Calculated properties

compound & system & functional & remark & log10[uptake rate on Cu(111) / uptake rate on SiO$_2$] at 150 °C & log10[uptake rate on Cu(111) / uptake rate on SiO$_2$] at 250 °C & log10[uptake rate on Cu(111) / uptake rate on SiO$_2$] at 350 °C \\
\hline
bare Cu(111) as against amorphous SiO$_2$ with 4.1 × 10¹⁴ OH/cm² & initial uptake of tris(dimethylamino)silane with no inhibitor, precursor pressure of 10 Pa & transition-state theory on rev-vdW-DF2//r2SCAN+rVV10 (no better than guessing on published processes) & this method missed its lab check on sticking probabilities; first steps on ideal surfaces, not a film's selectivity; one patch of a glass that a learned potential made; the slab has a lower form; this approach missed its lab check on selectivity; uptake on Cu(111) may be too high & 2.6 & 2.6 & 2.4 \\